Calculated properties

bare Mo(110), ordered monolayer of C6H6O (R-OH → RO* + ½ H2, R = phenyl), 3.58 molecules per nm², 1 per cell; optB88-vdW on rev-vdW-DF2 geometries (remark: not checked against measurements; a ring has leant over, and binds through its carbons); reaction energy per molecule (from the uncoated surface and the gas, negative if favourable): -1.98 eV
bare NiAl(110) surface, ordered monolayer of the alkyne C10H18 (R-C≡CH → RCC* + ½ H2, R = octyl), Γ = 3.46 molecules nm⁻², 2/cell; BEEF-vdW on rev-vdW-DF2 geometries (remark: not checked against measurements); reaction energy per molecule (from the uncoated surface and the gas, negative if favourable): -1.09 eV; work function of the uncoated surface: 4.89 eV
Al2O3(1-102) (α phase, clean surface), ordered monolayer of the alcohol C12H26O (R-OH → RO* + H*, R = dodecyl, H* on a surface anion), Γ = 2.74 molecules nm⁻², 2/cell; rev-vdW-DF2 (remark: not checked against measurements); reaction energy per molecule (from the uncoated surface and the gas, negative if favourable): -2.60 eV; reaction energy per area (from the uncoated surface and the gas, negative if favourable): -7.1 eV/nm²
bare AlN(10-10) surface, ordered monolayer of the phosphonic acid C10H6F17O3P (R-PO(OH)2 → RPO3H* + H*, R = 1H,1H,2H,2H-perfluorodecyl, H* on a surface anion), Γ = 3.24 molecules nm⁻², 1/cell; rev-vdW-DF2 (remark: not checked against measurements; protons moved, so the layer isn't quite the equation's product); reaction energy per molecule (from the uncoated surface and the gas, negative if favourable): -7.26 eV; reaction energy per area (from the uncoated surface and the gas, negative if favourable): -23.5 eV/nm²
bare wurtzite ZnO(10-10), ordered monolayer of the thiol C11H25NS (R-SH → RS* + H*, R = 11-aminoundecyl, H* on a surface anion), Γ = 3.98 molecules nm⁻², 2/cell; rev-vdW-DF2 (remark: not checked against measurements); reaction energy per molecule (from the uncoated surface and the gas, negative if favourable): -2.74 eV; reaction energy per area (from the uncoated surface and the gas, negative if favourable): -10.9 eV/nm²
bare (101)-oriented anatase TiO2 substrate, ordered monolayer of the phosphonic acid C11H26NO3P (R-PO(OH)2 → RPO3H* + H*, R = 11-aminoundecyl, H* on a surface anion), Γ = 3.45 molecules nm⁻², 2/cell; r²SCAN+rVV10 on rev-vdW-DF2 geometries (remark: not checked against measurements); reaction energy per molecule (from the uncoated surface and the gas, negative if favourable): -3.28 eV
clean Al(111), ordered monolayer of the carboxylic acid C12H22O2 (R-COOH → RCOO* + ½ H2, R = undec-10-enyl), Γ = 3.63 molecules nm⁻², 1/cell; rev-vdW-DF2 (remark: not checked against measurements; a thicker slab binds a little more weakly); reaction energy per molecule (from the uncoated surface and the gas, negative if favourable): -2.60 eV; reaction energy per area (from the uncoated surface and the gas, negative if favourable): -9.4 eV/nm²
unpassivated (110) face of rutile-structured SnO2, ordered monolayer of the carboxylic acid C19H38O2 (R-COOH → RCOO* + H*, R = octadecyl, H* on a surface anion), Γ = 2.33 molecules nm⁻², 1/cell; optB88-vdW on rev-vdW-DF2 geometries (remark: not checked against measurements; sensitive to the slab's thickness); reaction energy per molecule (from the uncoated surface and the gas, negative if favourable): -4.57 eV
clean Ni(111), ordered monolayer of the carboxylic acid C13H26O2 (R-COOH → RCOO* + ½ H2, R = dodecyl), Γ = 5.5 molecules nm⁻², 2/cell; r²SCAN+rVV10 on rev-vdW-DF2 geometries (remark: not checked against measurements); reaction energy per molecule (from the uncoated surface and the gas, negative if favourable): -2.11 eV; work function of the uncoated surface: 5.02 eV
clean Co(0001), ordered monolayer of the phosphonic acid C18H39O3P (R-PO(OH)2 → RPO3H* + ½ H2, R = octadecyl), Γ = 4.76 molecules nm⁻², 1/cell; optB88-vdW on rev-vdW-DF2 geometries (remark: not checked against measurements); reaction energy per molecule (from the uncoated surface and the gas, negative if favourable): -3.89 eV
clean Rh(111), ordered monolayer of the carboxylic acid C3H6O2 (R-COOH → RCOO* + ½ H2, R = ethyl), Γ = 4.6 molecules nm⁻², 2/cell; rev-vdW-DF2 (remark: not checked against measurements); reaction energy per molecule (from the uncoated surface and the gas, negative if favourable): -1.03 eV; reaction energy per area (from the uncoated surface and the gas, negative if favourable): -4.7 eV/nm²; work function of the uncoated surface: 5.46 eV
bare tetragonal W2N(001), of the β-Mo2N type, ordered monolayer of the phosphonic acid C18H39O3P (R-PO(OH)2 → RPO3H* + ½ H2, R = octadecyl), 3.64 molecules per nm², 2 per cell; BEEF-vdW on rev-vdW-DF2 geometries (remark: not checked against measurements; the uncoated surface has a lower, rebuilt form); reaction energy per molecule (from the uncoated surface and the gas, negative if favourable): -4.03 eV
bare Ir(111), ordered monolayer of the thiol C7H8S (R-SH → RS* + ½ H2, R = benzyl), 4.49 molecules per nm², 2 per cell; rev-vdW-DF2 (remark: not checked against measurements; a thicker slab probably binds a little more strongly); reaction energy per molecule (from the uncoated surface and the gas, negative if favourable): -2.02 eV; reaction energy per area (from the uncoated surface and the gas, negative if favourable): -9.1 eV/nm²
clean Ag(111), ordered monolayer of the carboxylic acid C7H5F9O2 (R-COOH → RCOO* + ½ H2, R = 1H,1H,2H,2H-perfluorohexyl), Γ = 3.47 molecules nm⁻², 1/cell; r²SCAN+rVV10 on rev-vdW-DF2 geometries (remark: not checked against measurements); reaction energy per molecule (from the uncoated surface and the gas, negative if favourable): -0.98 eV; work function of the uncoated surface: 4.51 eV
bare θ-TaN(0001), ending in Ta, ordered monolayer of the phosphonic acid C6H7O3P (R-PO(OH)2 → RPO3H* + ½ H2, R = phenyl), Γ = 3.84 molecules nm⁻², 2/cell; rev-vdW-DF2 (remark: not checked against measurements; the uncoated surface has a lower, rebuilt form; not every molecule is bonded to the surface; a ring has leant over, and binds through its carbons; a proton has passed between the heads, so the equation gives their average form); reaction energy per molecule (from the uncoated surface and the gas, negative if favourable): -3.74 eV; reaction energy per area (from the uncoated surface and the gas, negative if favourable): -14.4 eV/nm²
bare RuO2(110) surface, ordered monolayer of the carboxylic acid C9H18O2 (R-COOH → RCOO* + H*, R = octyl, H* on a surface anion), Γ = 2.55 molecules nm⁻², 1/cell; r²SCAN+rVV10 on rev-vdW-DF2 geometries (remark: not checked against measurements; r2SCAN+rVV10's magnetism here may be an artefact; without spin, though the layer may be magnetic); reaction energy per molecule (from the uncoated surface and the gas, negative if favourable): -3.46 eV
Si(111):H (1 H per topmost Si), ordered monolayer of the alkene C13H27N (Si-H* + R-CH=CH2 → Si-CH2CH2R*, R = 11-aminoundecyl), Γ = 3.91 molecules nm⁻², 2/cell; rev-vdW-DF2 (remark: not checked against measurements); reaction energy per molecule (from the uncoated surface and the gas, negative if favourable): -2.41 eV; reaction energy per area (from the uncoated surface and the gas, negative if favourable): -9.4 eV/nm²
bare Pt(111), ordered monolayer of the carboxylic acid C7HF5O2 (R-COOH → RCOO* + ½ H2, R = pentafluorophenyl), 3 molecules per nm², 1 per cell; r²SCAN+rVV10 on rev-vdW-DF2 geometries (remark: not checked against measurements); reaction energy per molecule (from the uncoated surface and the gas, negative if favourable): -0.78 eV; work function of the uncoated surface: 5.84 eV
bare (-111) surface of the monoclinic polymorph of ZrO2, ordered monolayer of the thiol C7H8S (R-SH → RS* + H*, R = benzyl, H* on a surface anion), Γ = 4.51 molecules nm⁻², 2/cell; BEEF-vdW on rev-vdW-DF2 geometries (remark: not checked against measurements; protons moved, so the layer isn't quite the equation's product); reaction energy per molecule (from the uncoated surface and the gas, negative if favourable): -0.97 eV
bare GaN(10-10) surface, ordered monolayer of the thiol C7H8S (R-SH → RS* + H*, R = benzyl, H* on a surface anion), Γ = 4.06 molecules nm⁻², 2/cell; rev-vdW-DF2 (remark: not checked against measurements); reaction energy per molecule (from the uncoated surface and the gas, negative if favourable): -3.07 eV; reaction energy per area (from the uncoated surface and the gas, negative if favourable): -12.4 eV/nm²
bare WC(0001), ending in W, ordered monolayer of the phosphonic acid C6H7O3P (R-PO(OH)2 → RPO3H* + ½ H2, R = phenyl), Γ = 3.9 molecules nm⁻², 2/cell; optB88-vdW on rev-vdW-DF2 geometries (remark: not checked against measurements); reaction energy per molecule (from the uncoated surface and the gas, negative if favourable): -3.32 eV
diamond(111) with each outermost C atom bearing one H, ordered monolayer of the alkene C8H8 (C-H* + R-CH=CH2 → C-CH2CH2R*, R = phenyl), Γ = 4.56 molecules nm⁻², 2/cell; BEEF-vdW on rev-vdW-DF2 geometries (remark: not checked against measurements); reaction energy per molecule (from the uncoated surface and the gas, negative if favourable): -0.13 eV
clean Ta(110), ordered monolayer of the alcohol C12H26O (R-OH → RO* + ½ H2, R = dodecyl), Γ = 5.21 molecules nm⁻², 2/cell; optB88-vdW on rev-vdW-DF2 geometries (remark: not checked against measurements); reaction energy per molecule (from the uncoated surface and the gas, negative if favourable): -3.48 eV
bare RuAl(110) surface, ordered monolayer of the phosphonic acid C11H25O3P (R-PO(OH)2 → RPO3H* + ½ H2, R = undecyl), Γ = 3.19 molecules nm⁻², 2/cell; BEEF-vdW on rev-vdW-DF2 geometries (remark: not checked against measurements; r2SCAN+rVV10's magnetism here may be an artefact); reaction energy per molecule (from the uncoated surface and the gas, negative if favourable): -2.17 eV; work function of the uncoated surface: 4.91 eV